Task: estimate the r2SCAN+rVV10 result for amorphous indium aluminum tin zinc oxide (Al/(In+Al+Sn+Zn) = 0.28, Sn/(In+Al+Sn+Zn) = 0.24, Zn/(In+Al+Sn+Zn) = 0.18) (remark: a learned potential made the glass).
Answer: material density 5.696 g cm⁻³, Young's modulus 115.200 GPa, mean cation coordination number 5.167, average bond length 2.022 Å and energy of formation -2.134 eV per atom

Q: What does r2SCAN+rVV10 give for amorphous B53Si47 at 2.179 g/cm³ (remark: a learned potential made the glass)?
A: The Young's modulus is 143.295 GPa, the average number of nearest neighbors per atom is 4.840, the average bond length is 2.033 Å, the energy of formation is 0.316 eV per atom and the p is -5.498 GPa.

Q: What does r2SCAN+rVV10 give for a-Te-Ge-Se-S (27 at.% Ge, 27 at.% Se and 10 at.% S, balance Te) (remark: a learned potential made the glass)?
A: The average BEC of Ge is 2.45 e, the average BEC of S is -1.89 e, the average BEC of Se is -1.51 e and the average BEC of Te is -0.23 e.

Task: estimate the DFT-r2SCAN result for H<sub>i</sub> in a-ZrSiO (atomic ratio Zr:Si:O = 16.7:16.7:66.7) (mean over sites) (remark: the same calculation in HSE06 failed its lab check; a learned potential made the glass).
Answer: ε(1+/0) − E<sub>v</sub> 3.84 eV, acceptor ionization energy (0/1-) 2.88 eV and ε(1+/1-) − E<sub>v</sub> 3.36 eV

Q: What does r2SCAN+rVV10 give for amorphous Sn66Zn29Si5 oxide (remark: a learned potential made the glass)?
A: The vibrational specific heat (harmonic, T = 100 K) is 0.173 kJ/(kg K), the vibrational specific heat (harmonic, T = 150 K) is 0.256 kJ/(kg K), the vibrational specific heat (harmonic, T = 200 K) is 0.320 kJ/(kg K), the vibrational specific heat (harmonic, T = 250 K) is 0.369 kJ/(kg K), the vibrational specific heat (harmonic, T = 300 K) is 0.405 kJ/(kg K) and the vibrational specific heat (harmonic, T = 400 K) is 0.451 kJ/(kg K).

Task: estimate the r2SCAN+rVV10 result for amorphous Al77Y23 oxide (remark: a learned potential made the glass; this method failed its lab check; its conductivities tend to be low).
Answer: vibrational thermal conductivity at 600 K in the Allen–Feldman model 1.42 W/mK

Task: estimate the r2SCAN+rVV10 result for a-SiN (ρ = 3.029 g/cm³) (remark: a learned potential made the glass; this method failed its lab check; its conductivities tend to be low).
Answer: vibrational thermal conductivity at 100 K in the Allen–Feldman model 0.517 W/mK, vibrational thermal conductivity at 150 K in the Allen–Feldman model 0.829 W/mK, vibrational thermal conductivity at 200 K in the Allen–Feldman model 1.06 W/mK, vibrational thermal conductivity at 250 K in the Allen–Feldman model 1.23 W/mK, vibrational thermal conductivity at 400 K in the Allen–Feldman model 1.51 W/mK and vibrational thermal conductivity at 500 K in the Allen–Feldman model 1.61 W/mK

Task: estimate the DFT-HSE06 result for F<sub>i</sub> in a-AlHfO (atomic ratio Al:Hf:O = 25:12.5:62.5) (mean over sites) (remark: this method failed its lab check; a learned potential made the glass).
Answer: acceptor ionization energy (0/1-) 1.10 eV and E<sub>c</sub> − ε(0/1-) 4.63 eV

Task: estimate the r2SCAN+rVV10 result for amorphous zinc zirconium oxide (Zr/(Zn+Zr) = 0.3) (remark: a learned potential made the glass; this method failed its lab check; its conductivities tend to be low).
Answer: vibrational thermal conductivity at 600 K in the Allen–Feldman model 1.01 W/mK

Task: estimate the r2SCAN+rVV10 result for amorphous silicon phosphorus aluminum oxide (P/(Si+P+Al) = 0.23, Al/(Si+P+Al) = 0.1) (remark: a learned potential made the glass; the cells have voids).
Answer: vibrational specific heat (harmonic, T = 500 K) 0.965 kJ/(kg K) and vibrational specific heat (harmonic, T = 600 K) 1.03 kJ/(kg K)

Q: What does r2SCAN+rVV10 give for amorphous indium gallium aluminum oxide (In<sub>0.65</sub>Ga<sub>0.2</sub>Al<sub>0.15</sub>O<sub>1.5</sub>) (remark: a learned potential made the glass)?
A: The material density is 6.076 g cm⁻³, the Young's modulus is 110.929 GPa, the mean cation coordination number is 5.230, the average bond length is 2.063 Å and the energy of formation is -2.031 eV per atom.

Task: estimate the r2SCAN+rVV10 result for amorphous tantalum titanium bismuth oxide (Ti/(Ta+Ti+Bi) = 0.32, Bi/(Ta+Ti+Bi) = 0.18) (remark: a learned potential made the glass).
Answer: vibrational specific heat (harmonic, T = 100 K) 0.144 kJ/(kg K), vibrational specific heat (harmonic, T = 150 K) 0.211 kJ/(kg K), vibrational specific heat (harmonic, T = 200 K) 0.263 kJ/(kg K), vibrational specific heat (harmonic, T = 250 K) 0.302 kJ/(kg K), vibrational specific heat (harmonic, T = 300 K) 0.332 kJ/(kg K) and vibrational specific heat (harmonic, T = 400 K) 0.370 kJ/(kg K)

Q: What does r2SCAN+rVV10 give for a-ZrScHfON (26.6 at.% Zr, 8.3 at.% Sc, 4.8 at.% Hf, 30.8 at.% O and 29.6 at.% N) (remark: a learned potential made the glass)?
A: The high-frequency dielectric constant is 6.25 and the static dielectric constant is 31.2.

Q: What does r2SCAN+rVV10 give for a-IGZO (In:Ga:Zn = 40:32:28) (remark: a learned potential made the glass)?
A: The average BEC of Ga is 2.92 e, the average BEC of In is 3.24 e, the average BEC of O is -2.09 e and the average BEC of Zn is 2.16 e.

Q: What does r2SCAN+rVV10 give for amorphous hafnium titanium lanthanum oxide (Ti/(Hf+Ti+La) = 0.23, La/(Hf+Ti+La) = 0.2) (remark: a learned potential made the glass)?
A: The average BEC of Hf is 5.05 e, the average BEC of La is 4.34 e, the average BEC of O is -2.53 e and the average BEC of Ti is 4.70 e.

Task: estimate the r2SCAN+rVV10 result for a-Te-Sb-Ge-Se (27 at.% Sb, 17 at.% Ge and 6 at.% Se, balance Te) (remark: a learned potential made the glass; its conductivities tend to be high).
Answer: Cahill-Pohl lower limit to the thermal conductivity at 300 K 0.25 W/mK, high-temperature k<sub>min</sub> from the Cahill model 0.25 W/mK, longitudinal sound velocity v<sub>l</sub> 2.25 km s⁻¹ and transverse speed of sound 1.20 km s⁻¹